DFT results

Calculations on the (110) surface plane of MgZrRuRh (space group F-43m) (8.9 Å film) with r²SCAN+D3(BJ)-ATM yield a work function of 4.2 eV.
Calculations on the (11-20) surface of Mo4InGeC2 (space group P-6m2) (6.2 Å film) with PBEsol yield a work function of 4.2 eV.
Calculations on the (010) surface plane of CuTiGe (space group Pnma) (3.8 Å film) with LDA yield a work function of 4.5 eV.
With optB88-vdW, we obtain for Mn substituting for Re in a sheet of ReOF2 (1 in 8) (remark: doubtful) a work function of 7.2 eV.
With HSE06, we obtain for a (100) film of Ca2Ni2Ge (about 9 Å thick (on the ordered crystal's own axes), with Ba for the outermost Ca) a work function of 1.9 eV.
Calculations on the (100) surface plane of PtAl3 (space group Pnma) (13.7 Å film) with PBEsol yield a work function of 4.4 eV.
Calculations on the (11-20) surface plane of NbPtCu (space group P-6m2) (6.5 Å film) with BEEF-vdW yield a work function of 4.9 eV.
With r2SCAN, we obtain for the (100) surface plane of TaRuCo2 (space group I4/mmm) (3.7 Å film) (remark: doubtful) a work function of 4.2 eV.